formula  space group  system  theory  result
VCrO3  No. 148  element: V  PBEsol+U+V  mean U by linear response 6.04 eV; mean V to the ligands by linear response 1.09 eV; d share of the valence-band top by PBEsol+U+V 49 %
Ta2WOs5B2  P4/mbm  -  PBE  volume 13.6 Å³/atom
double perovskite IrMgLa2O6  -  -  r2SCAN  spin polarisation of a current along its best direction 0.0 %; largest altermagnetic splitting 0.00 eV; mean altermagnetic splitting 0.000 eV; lead of the best altermagnetic order over the best other -7.3 meV per magnetic atom
HfZn4PbO8  No. 12  -  r2SCAN  bulk modulus 155 GPa
Pt2WV  No. 123  -  r2SCAN  density 17.65 g/cm³; cohesive energy 6.39 eV/atom; states at Fermi level 0.488 per eV per atom
Hg2TlSbTe4  No. 5  -  HSE06  calculated least direct gap 0.66 eV
InI3  No. 148  -  r2SCAN+rVV10  volume 39.0 Å³/atom
Zn4AgIr3  No. 229  -  r2SCAN  magnetic moment 0.00 μB/atom
AuBiBaO2  No. 11  -  r2SCAN+rVV10  density 8.68 g/cm³; cohesive energy 4.39 eV/atom
Re4V3B3  No. 186  -  r2SCAN  magnetic moment 0.00 μB/atom
Au5Cs7O2  No. 71  -  r2SCAN+rVV10  density 6.77 g/cm³; energy above competing phases 10 meV/atom; cohesive energy 2.85 eV/atom
GdBaRbH6  No. 9  -  r2SCAN  formation energy -0.54 eV/atom
Ni8Nb  No. 139  -  r2SCAN  density 9.29 g/cm³; energy above competing phases 29 meV/atom; cohesive energy 4.95 eV/atom; states at Fermi level 1.09 per eV per atom
Ag3SI  R3  -  PBE  formation energy -0.09 eV/atom
InCl  Pnma  -  r2SCAN+rVV10  magnetic moment 0.00 μB/atom
TiCoLi2O4  No. 13  -  r2SCAN+U  formation energy -2.45 eV/atom